DFT results

## PtSSe, isolated sheet
DFT (PBE) results
unit-cell parameter a: 3.654 Å
unit cell dimension b: 6.333 Å
mean nearest-neighbor separation: 2.440 Å
distance between the outermost atomic planes: 2.635 Å
shortest Pt–neighbor distance in the first coordination shell: 2.405 Å
d_max from Pt to its first coordination shell: 2.522 Å

## ZrSnSe4 in P-4m2
DFT (PBE) results
unit-cell parameter a: 4.638 Å
lattice constant c: 7.208 Å
density: 5.632 g cm⁻³
mean nearest-neighbor separation: 2.686 Å
shortest Sn–neighbor distance in the first coordination shell: 2.736 Å
d_max from Sn to its first coordination shell: 2.736 Å

## YNi4Al8 in I4/mmm
DFT (PBE) results
unit-cell parameter a: 8.589 Å
lattice constant c: 5.091 Å

## fcc Co
DFT (PBEsol) results
unit-cell parameter a: 3.462 Å
density: 9.431 g cm⁻³
mean nearest-neighbor separation: 2.448 Å
experiment: a = 3.544 Å (β, face-centered cubic, powder, 291 K, annealed at 793-823 K and quenched, X-ray diffraction), density = 8.8 g/cm³ (fcc, 298 K)

## TaNb3P4 in Pmm2, (010) biaxial strain, ε = +1.2%
DFT (r2SCAN) results
unit-cell parameter a: 3.371 Å
unit cell dimension b: 3.306 Å
lattice constant c: 11.56 Å
density: 7.519 g cm⁻³
mean nearest-neighbor separation: 2.546 Å
shortest Ta–neighbor distance in the first coordination shell: 2.536 Å

## PbGe5 in P2_1, (001) biaxial strain, ε = +2%
DFT (PBEsol) results
unit-cell parameter a: 6.168 Å
unit cell dimension b: 6.196 Å
lattice constant c: 7.253 Å
density: 6.834 g cm⁻³
mean nearest-neighbor separation: 2.550 Å
shortest Pb–neighbor distance in the first coordination shell: 2.792 Å

## CaErMn2O5 in Pmc2_1
PBE+U results
unit-cell parameter a: 3.861 Å
unit cell dimension b: 7.896 Å
lattice constant c: 7.769 Å

## Na2TaVO6 in Fm-3m, at 12 GPa
DFT (PBEsol) results
unit-cell parameter a: 7.530 Å
density: 5.817 g cm⁻³
mean nearest-neighbor separation: 2.005 Å
average V-site bond length (6 nearest neighbors): 1.826 Å

## Mg3ZnGe2Si2N8 in P1
DFT (r2SCAN) results
unit-cell parameter a: 5.077 Å
unit cell dimension b: 5.369 Å
lattice constant c: 6.489 Å
density: 4.242 g cm⁻³
mean nearest-neighbor separation: 1.847 Å

## rhombohedral Bi2Se3, pressure: 3 GPa
PBE+D3(BJ) results
unit-cell parameter a: 4.078 Å
lattice constant c: 27.55 Å
density: 8.224 g cm⁻³
mean nearest-neighbor separation: 2.874 Å
shortest Se–neighbor distance in the first coordination shell: 2.837 Å
d_max from Se to its first coordination shell: 3.023 Å
experiment: Bi2Se3 (R-3m) at ambient pressure: a = 4.138 Å, density = 7500 kg/m³

## wurtzite AlSb, (0001) biaxial strain, ε = +1.5%
DFT (PBEsol) results
unit-cell parameter a: 4.415 Å
lattice constant c: 7.107 Å
density: 4.118 g cm⁻³
mean nearest-neighbor separation: 2.683 Å
shortest Al–neighbor distance in the first coordination shell: 2.683 Å
d_max from Al to its first coordination shell: 2.693 Å
experiment: unstrained AlSb (F-43m): density = 4.26 g/cm³ (300 K)

## InAlN2 in Pmc2_1
DFT (PBEsol) results
unit-cell parameter a: 3.295 Å
unit cell dimension b: 5.758 Å
lattice constant c: 5.374 Å
density: 5.531 g cm⁻³
mean nearest-neighbor separation: 1.958 Å

## TaSbO5 in I4mm
DFT (r2SCAN) results
unit-cell parameter a: 5.287 Å
lattice constant c: 9.229 Å
density: 4.926 g cm⁻³
mean nearest-neighbor separation: 1.895 Å
shortest Sb–neighbor distance in the first coordination shell: 1.911 Å
d_max from Sb to its first coordination shell: 1.915 Å

## Ga2Al2P3As in Amm2, ε_[010] = +1.2%, uniaxial
DFT (PBE) results
unit-cell parameter a: 3.936 Å
unit cell dimension b: 7.966 Å
lattice constant c: 11.05 Å
density: 3.462 g cm⁻³
mean nearest-neighbor separation: 2.400 Å
shortest Al–neighbor distance in the first coordination shell: 2.384 Å

## Ho2Cr15Ga2B3 in R-3m
DFT (PBE) results
unit-cell parameter a: 8.769 Å
lattice constant c: 12.77 Å

## Fe2PtNi in Cmmm, (010) biaxial strain, ε = -2%
DFT (PBEsol) results
unit-cell parameter a: 5.034 Å
unit cell dimension b: 7.475 Å
lattice constant c: 2.560 Å
density: 12.60 g cm⁻³
mean nearest-neighbor separation: 2.517 Å
shortest Fe–neighbor distance in the first coordination shell: 2.517 Å

## GaAlSb2 in Cm
DFT (PBE) results
unit-cell parameter a: 14.57 Å
unit cell dimension b: 4.396 Å
lattice constant c: 7.607 Å
density: 4.710 g cm⁻³
mean nearest-neighbor separation: 2.689 Å
angle between the a and c axes of the conventional cell: 100.1 degrees

## NbMoSe3Te in P3m1
r²SCAN+D3(BJ) results
unit-cell parameter a: 3.430 Å
lattice constant c: 13.22 Å
density: 6.821 g cm⁻³
mean nearest-neighbor separation: 2.596 Å
shortest Te–neighbor distance in the first coordination shell: 2.777 Å
d_max from Te to its first coordination shell: 2.777 Å

## SnPb2Si3Ge6 in P31m, (0001) biaxial strain, ε = -0.8%
DFT (r2SCAN) results
unit-cell parameter a: 7.133 Å
lattice constant c: 6.922 Å
density: 5.733 g cm⁻³
mean nearest-neighbor separation: 2.508 Å
shortest Pb–neighbor distance in the first coordination shell: 2.636 Å
d_max from Pb to its first coordination shell: 2.674 Å

## Cd2SeS in Pmn2_1, (001) biaxial strain, ε = +0.5%
DFT (PBE) results
unit-cell parameter a: 4.309 Å
unit cell dimension b: 8.632 Å
lattice constant c: 6.014 Å
density: 4.986 g cm⁻³
mean nearest-neighbor separation: 2.600 Å
shortest Se–neighbor distance in the first coordination shell: 2.673 Å

## Ru3Ni in Pmmm, pressure: 5 GPa
DFT (PBEsol) results
unit-cell parameter a: 2.628 Å
unit cell dimension b: 3.686 Å
lattice constant c: 5.157 Å
density: 12.03 g cm⁻³
mean nearest-neighbor separation: 2.538 Å
shortest Ru–neighbor distance in the first coordination shell: 2.498 Å

## HgBiO2 in P6_3/mmc
DFT (PBE) results
unit-cell parameter a: 3.665 Å
lattice constant c: 13.93 Å
density: 9.050 g cm⁻³
mean nearest-neighbor separation: 2.322 Å
shortest O–neighbor distance in the first coordination shell: 2.286 Å
d_max from O to its first coordination shell: 2.430 Å

## Ca5Sm2Fe4Sn13 in P4/m
DFT (PBE) results
unit-cell parameter a: 11.32 Å
lattice constant c: 4.623 Å

## Ba2PbZr3O9 in P4/mmm
DFT (PBEsol) results
unit-cell parameter a: 4.168 Å
lattice constant c: 12.50 Å
density: 6.878 g cm⁻³
mean nearest-neighbor separation: 2.252 Å
shortest Zr–neighbor distance in the first coordination shell: 2.060 Å
d_max from Zr to its first coordination shell: 2.097 Å